Simulation summary

Within the study of a magnetic slab (r2SCAN), Mn₂Co₃Si in P3̄m1 is found to have a calculated surface energy gap for the insulating spin direction of 0.00 eV.